FeNbO4 [Cmcm], on the lattice of FeVO4
functional: DFT (PBEsol)
magnetic moment: 0.72 μ_B/atom

HfTiO4 [P21], +2% uniaxial strain along [001]
functional: r2SCAN meta-GGA
length of lattice vector a: 4.956 Å
unit-cell parameter b: 4.994 Å
unit cell dimension c: 5.236 Å
density: 7.545 g/cm^3
nearest-neighbor distance averaged over all atoms: 1.982 Å
d_min(O–first shell): 1.870 Å
experiment: unstrained HfTiO4 (Pbcn): density 7.21 g/cm³

monoclinic Cd4SSeTe2 [Pm]
functional: MACE-MPA-0 (machine-learned potential)
formation energy from the elements: -0.55 eV/atom

Zr2CN [R-3m]
functional: DFT (PBEsol)
length of lattice vector a: 3.264 Å
unit cell dimension c: 16.00 Å
density: 7.036 g/cm^3
nearest-neighbor distance averaged over all atoms: 2.305 Å
d_min(C–first shell): 2.302 Å
longest C–X distance (X = first-shell neighbor): 2.302 Å

tetragonal ZnIn2 intermetallic [I4/mcm]
functional: DFT-LDA
DOS within ~0.2 eV of EF: 0.358 states/eV per atom

anatase TiO2 [I41/amd], +2% uniaxial strain along [001], other dimensions held
functional: DFT-LDA
nearest-neighbor distance averaged over all atoms: 1.922 Å
d_min(Ti–first shell): 1.922 Å
longest Ti–X distance (X = first-shell neighbor): 1.986 Å

TiHf2NbO8 [P2], +0.75% uniaxial strain along [010]
functional: MACE-MPA-0 (machine-learned potential)
mean atomic volume: 13.5 Å^3/atom

monoclinic La3ScO6 (lanthanum scandium oxide) [Pm]
functional: SevenNet-l3i5 (machine-learned potential)
formation energy from the elements: -3.45 eV/atom